Calculated properties

a free-standing (112) slab of tetragonal (P42/nmc) Hf0.5Zr0.5O2 with 3 cation layers ((a, b, c) = (3.6, 3.6, 5.2) Å for indexing, Hf/Zr/Hf/Zr plane sequence, bare slab, symmetry-restricted) was studied in r2SCAN+rVV10 (remark: not checked against measurements; keeps its phase only while its symmetry is held; the k-mesh can miss a band edge), where its electron affinity (EA) based on the bulk conduction band edge, averaged over the top and bottom surfaces equals 1.74 eV. the symmetric cleavage of gas-phase N2H2 to give NH + NH (parent molecule: diazene) was studied in ωB97M-V//ωB97X-D3(BJ) (remark: not checked against measurements), where its dissociation energy at 0 K equals 5.24 eV. Within rev-vdW-DF2, gaseous Sn(C8H14NS2)2(Me)2 (C8H14NS2 has SMILES CN(C(=S)[S-])C1CCCCC1) (from the crystal with space group Pnma, 4 formula units per primitive cell) is found to have a dipole moment of 3.72 D, a mean bond length ⟨d(Sn–S)⟩ of 2.569 Å and a mean bond length ⟨d(Sn–C)⟩ of 2.153 Å. Ge on Si's site next to a vacancy of O in alpha-quartz SiO2 (space group P3221) (charge +1, spin 1/2, about C1 symmetry, nucleus: O with 1 Si at 1.61 Å and 1 Ge at 1.75 Å, 1.75 Å from the atom with the most spin, the 3rd highest in isotropic coupling's size of 3 such) was studied in HSE06 (remark: this charge is never the stable one), where its p-orbital spin population in the atom's PAW sphere equals 0.103 electrons. Within r2SCAN-D4//ωB97X-D3(BJ), electron attachment to an isolated GeH3(NH2) molecule with dissociation into neutral GeH3 and the NH2⁻ anion (remark: not checked against measurements) is found to have a minimum energy thermochemically required for the reaction at 0 K of 2.78 eV. InAs (F-43m) with Si replacing 3.12% of the As atoms (5.6×10²⁰ cm⁻³) (neutral dopant repeated periodically, cell clamped at the dopant-free r2SCAN+rVV10 lattice, SO coupling ignored) was studied in LAK on r2SCAN geometries (remark: the same calculation in HSE06 missed its lab check), where its optical band gap widening equals 0.341 eV, its m*_opt (holes) equals 0.489 m_0 and its unscreened plasma frequency equals 1.25 eV. the gas-phase reaction (CH3)2NNH2 → CH3NCH2 + NH3 was studied in ωB97M-V//PBE0-D3(BJ) (remark: this method missed its lab check on main-group barriers), where its single-step activation enthalpy at 298 K equals 291.8 kJ/mol. The reaction Cl* + H* → HCl(g) (recombinative desorption) at the two atoms of one dimer (Ge-Cl and Ge-H) on H-terminated Ge(001)-(2×1) except at the reaction site (2.56 nm² surface cell) was studied in r2SCAN+rVV10 (remark: not checked against measurements), where its overall reaction energy, products separated equals 2.12 eV. the dissociative attachment of a free electron to HfCl3Br (gas phase, products HfCl2Br⁻ and Cl) was studied in B2GP-PLYP-D3(BJ)//ωB97X-D3(BJ) (remark: not checked against measurements), where its minimum energy thermochemically required for the reaction at 0 K equals 3.91 eV. Within r²SCAN, titanium-site rhenium in anatase (O2Ti) (remark: the spin is unsure) is found to have a Re site-projected magnetic moment inside the PAW augmentation sphere, defect charge 0 of 2.22 μB. wurtzite-type ZnO with sodium substituted on 4.17% and boron on 4.17% of the cation sites (stress-free, Zn44Na2B2O48 SQS supercell, one configuration) was studied in HSE06 (remark: not checked against measurements), where its lattice constant a equals 3.226 Å and its cell parameter c equals 5.193 Å. Si–Ge bond cleavage in Si(GeH3)3-GeH3 (a cluster model of SiGe) by HF in aqueous solution (1 M etchant, 3 more waters treated explicitly, associative channel) was studied in PBE0-D3(BJ)/SMD//B3LYP-D4 (remark: this method missed its lab check), where its G(reactant complex) − G(separated reactants) at 25 °C equals 26.5 kJ/mol, its ΔG‡(TS1) relative to separated reactants (Si–F formation + 2 H transfers, 25 °C) equals 106.0 kJ/mol, its Gibbs free energy at 25 °C of adduct intermediate Int1 referenced to the infinitely separated reactants equals 91.8 kJ/mol, its G_rel of intermediate 2 after bond scission and attachment of a new group to the center (25 °C, reference: separated reactants) equals 114.7 kJ/mol, its ΔG(separated reactants → TS3) at 25 °C with 2 H transfers in TS3 equals 118.0 kJ/mol and its product-complex free energy at 25 °C, referenced to the free reactants equals 11.6 kJ/mol. Within r²SCAN, an In atom (neighbours O at 2.14, 2.15, 2.27 and 2.30 Å; nearest metal Zn at 3.29 Å; 2.18 Å from the defect) with the most spin in its sphere at an O vacancy (charge +1; the missing O was bonded to 1 In and 3 Zn; nearest metals In at 2.2 Å, Zn at 2.2 Å, Zn at 2.3 Å, Zn at 2.5 Å and Zn at 3.7 Å) in amorphous In-Ga-Zn oxide (In:Ga:Zn = 2:1:2) (remark: a learned potential made the glass; it may ionize in a larger cell; this form is never the stable one in HSE06) is found to have a site-projected s spin magnetisation (PAW sphere) of 0.150 electrons, a p-orbital spin population in the atom's PAW sphere of 0.067 electrons and a l = 2 spin population in the atom's PAW augmentation sphere of 0.001 electrons. Interstitial N in zinc-blende BP (space group F-43m) (charge +1, no free-carrier scattering, 1e20 defects/cm³) was studied in HSE06 (partly with r2SCAN force constants) + T-matrix and Boltzmann transport (remark: the same calculation in r2SCAN missed its lab check on dopants that give free carriers; from a small supercell, whose images affect the defect strongly), where its mean phonon scattering rate at 1.5 THz due solely to defect-induced IFC changes equals 0.13 ns⁻¹, its mean phonon scattering rate at 2 THz due solely to defect-induced IFC changes equals 0.43 ns⁻¹, its mean phonon scattering rate at 3 THz due solely to defect-induced IFC changes equals 2.8 ns⁻¹, its mean phonon scattering rate at 4 THz due solely to defect-induced IFC changes equals 13 ns⁻¹, its mean phonon scattering rate at 6 THz due solely to defect-induced IFC changes equals 120 ns⁻¹ and its mean phonon scattering rate at 8 THz due solely to defect-induced IFC changes equals 92 ns⁻¹. A suspended (110)-oriented film, 0.94 nm in thickness, of Nb (space group Im-3m, cubic) (d = 4 ML, current parallel to [1-1-1], T = 300 K) was studied in RPBE on rescaled r2SCAN geometries (remark: not checked against measurements), where its ballistic electrical conductance per unit transverse length equals 16.1 G₀/nm, its ballistic conductance per unit cross-sectional area equals 1.32 ×10¹⁵ S/m², its (G_bal/A)/(G_bal/A)_bulk equals 0.718 and its (σ/τ)/(σ/τ)_bulk at equal constant τ equals 0.595. interstitial H in amorphous InGaZnO4 of low density (4.75 g/cm³) (charge -1, as a hydroxyl whose O is bonded to Zn at 1.98 Å, Zn at 2.10 Å, In at 2.54 Å, with the next O 3.04 Å from H) was studied in r²SCAN (remark: a learned potential made the glass; this method's wavenumbers just missed their lab check), where its O-H stretching vibration wavenumber without anharmonic correction equals 3761 cm⁻¹, its interatomic distance of the O–H bond equals 0.966 Å and its q_Bader(H) equals 0.59 e. the pre-reactive complex in the gas-phase reaction of IrF6 with HN(CH3)2 forming Ir(N(CH3)2)F5 and HF (multiplicity = 4) was studied in PW6B95-D3(BJ)//ωB97X-D3(BJ) (remark: not checked against measurements; strong spin-orbit coupling is left out), where its relative enthalpy ΔH at 298 K (isolated reactants taken as zero) equals -148.3 kJ/mol. The reaction GeH4(g) + Cl* → H* + GeH3Cl(g) (exchange with a surface group; the two bonds swap partners) at a surface Si atom on Cl-covered Si(001)-2×1 (2.36 nm² cell) was studied in transition-state theory on RPBE//r2SCAN+rVV10 (remark: not checked against measurements), where its base-10 logarithm of the per-site rate (s⁻¹, per free site) of barrier crossing from the gas at 1 Torr and 400 °C equals -13.9, its base-10 logarithm of the per-site rate (s⁻¹, per free site) of barrier crossing from the gas at 1 Torr and 600 °C equals -9.9, its base-10 logarithm of the per-site rate (s⁻¹, per free site) of barrier crossing from the gas at 1 Torr and 800 °C equals -7.4 and its base-10 logarithm of the per-site rate (s⁻¹, per free site) of barrier crossing from the gas at 1 Torr and 1000 °C equals -5.7. a single water molecule incorporated molecularly or as two hydroxyl groups in amorphous indium gallium zinc oxide (In:Ga:Zn = 5:1:3) (at a site beside a void where it rests at charge 0 as two hydroxyls, with O bonded to In at 2.15 Å, In at 2.31 Å, and O bonded to Zn at 2.25 Å, In at 2.35 Å, In at 2.42 Å) was studied in HSE06 (relaxed in HSE06) (remark: a learned potential made the glass; not checked against measurements, and a related check on crystals missed; one site in one model; includes a lasting rearrangement of the glass), where its energy of the hydroxyl pair with respect to the undissociated molecule equals -1.16 eV. Within harmonic transition-state theory on r2SCAN+rVV10//rev-vdW-DF2, the reaction CH4* → CH3* + H* on Ru(0001) precovered with 5.9 I per nm² (1.02 nm² cell) (remark: the same calculation in rev-vdW-DF2 missed its lab check on clean surfaces' barriers) is found to have a decadic logarithm of the forward rate coefficient in s⁻¹ at 200 °C of 4.2, a decadic logarithm of the forward rate coefficient in s⁻¹ at 300 °C of 5.3, a decadic logarithm of the forward rate coefficient in s⁻¹ at 400 °C of 6.0, a 300 °C reverse rate constant per site at unit coverages, log10(k/s⁻¹) of 9.2 and a decadic logarithm of the reactive sticking coefficient at 300 °C in the absence of blocking by the layer of -4.9. An interstitial molybdenum atom in m-HfO2 (total magnetic moment 1 μB for q = +3 and 2 μB for q = +2, metastable configuration at q = +3) was studied in r²SCAN (remark: the host also self-traps holes; such barriers missed their lab check, and real ones can be far lower), where its hole capture barrier E_b (classical, CCD, initial charge state q = +2) equals 0.29 eV and its non-radiative hole-capture barrier by Marcus theory, starting from charge state +2 equals 0.27 eV. an isolated neutral Al–Cs atom pair (lowest electronic state found, relative to the separated-atom limit) was studied in scalar-relativistic ωB97M-V (remark: not checked against measurements), where its interatomic potential energy U(r) at r = 1.2 Å equals 71.38 eV, its interatomic potential energy U(r) at r = 1.3 Å equals 51.47 eV, its interatomic potential energy U(r) at r = 1.4 Å equals 36.92 eV, its interatomic potential energy U(r) at r = 1.5 Å equals 26.36 eV, its interatomic potential energy U(r) at r = 1.6 Å equals 18.79 eV and its interatomic potential energy U(r) at r = 1.8 Å equals 9.585 eV. Within rev-vdW-DF2, CH3CH2CHC* → CH3CHCHC* + H* on the Al-terminated Al3Ti(110) surface (remark: not checked against measurements) is found to have an energy change of the surface reaction, each species adsorbed on its own of 0.28 eV. D513 Ni2Al3(11-20) with one adsorbed H atom per cell (surface cell area 135 Å²) was studied in r2SCAN + Boltzmann transport (remark: this method missed its lab check on pure metals), where its diffusivity of surface scattering, 1 - p (0 if perfectly specular) equals 0.158, its thickness-normalized surface resistivity contribution, Δρ·t per surface, thick film, current-direction average equals 4.79 μΩ cm nm, its (ρ − ρ_bulk)·d per surface of a thick film, current parallel to [0001] equals 5.37 μΩ cm nm, its (ρ − ρ_bulk)·d per surface of a thick film, current parallel to [1-100] equals 4.20 μΩ cm nm, its cross section for diffuse scattering per defect equals 9.9 Å² and its Δ(ρt) relative to the clean surface, per defect per nm² equals 3.02 μΩ cm nm. the aqueous cleavage of the In-N bond of [In(OH)3-NH2]⁻ (a cluster model of InN in an alkali) by water (+3 explicit H2O, pure H2O, hydrolysis) was studied in ωB97M-V/SMD//B3LYP-D4 (remark: this method missed its lab check; includes the metal's uptake of water; the metal may hold too few waters), where its ΔE_el(separated reactants → reactant complex) equals -121.4 kJ/mol, its electronic barrier to In–N bond scission measured from the separated reactants equals -85.6 kJ/mol and its relative electronic energy of the product complex (separated reactants set to zero) equals -94.3 kJ/mol. Within optB88-vdW//rev-vdW-DF2, an adlayer of atomic Cl on Al-terminated Al3Ta(110) (1.4 nm² cell) (remark: not checked against measurements; the surface itself rearranges) is found to have a mean energy of formation per adsorbate from Cl2(g) at 7.2 per nm² of -2.34 eV, a mean energy of formation per adsorbate from Cl2(g) at 8.6 per nm² of -2.30 eV and a mean energy of formation per adsorbate from Cl2(g) at 10.0 per nm² of -2.21 eV. (cyclopentadienyl)tris(dimethylamido)hafnium adsorbed on Cu2O(100) with 5.6 bridging OH per nm² (a model of copper's native oxide) (1.43 nm² cell) was studied in r2SCAN+rVV10, where its change in the cell's dipole moment on adsorption (positive if its positive end points outward) equals 0.36 e Å, its ΔE_ZPE of adsorption equals 0.03 eV and its harmonic adsorption entropy at 250 °C and 1 bar equals -225 J/(mol K). the gas-phase reaction IrF6 + NH3 → IrF5(NH2) + HF was studied in transition-state theory on CCSD(T)//PBE0-D3(BJ) (remark: not checked against measurements; the barrier from the reactants' complex may be much higher), where its log10 k_eff (s⁻¹) per molecule at 100 Pa co-reactant pressure and 200 °C equals -4.7, its log10 k_eff (s⁻¹) per molecule at 100 Pa co-reactant pressure and 300 °C equals -3.0 and its log10 k_eff (s⁻¹) per molecule at 100 Pa co-reactant pressure and 400 °C equals -1.7. gaseous HfCl2(OtBu) (name: (tert-butoxo)dichlorohafnium) was studied in binary-encounter-Bethe (BEB) theory on Hartree-Fock orbitals with an ωB97M-V threshold (remark: not checked against measurements; Hartree-Fock's electronic state may differ from DFT's), where its total electron ionization cross section at 50 eV equals 20.1 Å², its total electron ionization cross section at 70 eV equals 21.5 Å², its total electron ionization cross section at 100 eV equals 21.0 Å², its total electron ionization cross section at 200 eV equals 16.7 Å², its total electron ionization cross section at 500 eV equals 9.82 Å² and its total electron ionization cross section at 1000 eV equals 5.96 Å². Si–Si scission by HF(aq) at SiH2-Si in a Si(100) cluster model (edge site, H-terminated Si10 cage) (microsolvated by 3 additional H2O, c(etchant) = 1 mol/L, direct path without an adduct) was studied in PBE0-D3(BJ)/SMD//B3LYP-D4 (remark: this method missed its lab check; the change with temperature is unreliable), where its log10 of the Eyring rate constant per bond (s⁻¹) at 80 °C and 1 M etchant equals -5.4. a single Ti adatom on monolayer 1T-HfS2 was studied in transition-state theory on rev-vdW-DF2 with r2SCAN+rVV10's prefactor (remark: the same calculation in r2SCAN+rVV10 missed its lab check on barriers), where its hop frequency per pathway in the easiest direction at 25 °C equals 2.5e-07 s⁻¹, its hop frequency per pathway in the easiest direction at 100 °C equals 0.0020 s⁻¹, its hop frequency per pathway in the easiest direction at 250 °C equals 56 s⁻¹ and its hop frequency per pathway in the easiest direction at 400 °C equals 17000 s⁻¹. the reaction AlCpCl2* → AlCl2* + (Cp)* on Al/Co-terminated CoAl(110) was studied in rev-vdW-DF2 (remark: this method puts whole depositions too far uphill), where its energy change of the surface reaction, each species adsorbed on its own equals 0.38 eV.